At the RPA@r²SCAN level, Ir₂TeSeF₂ in P3m1 (ordering with P3m1 symmetry, 25% of pairs unlike) shows an energy relative to the P3m1 order with 50% unlike pairs of 391.0 meV/atom.
At the r2SCAN meta-GGA level, PtCu₁₅ in P6̄m2 shows a lattice constant a of 5.102 Å, a lattice constant c of 8.351 Å, a density of 10.13 g/cm³ and a mean distance to the nearest neighbour of 2.529 Å.
According to HSEsol, In4SiC4 in P63mc has a computed band gap of 0.5 eV.
According to TPSSh, Y3CuS6 in P-1 has a computed band gap of 0.6 eV.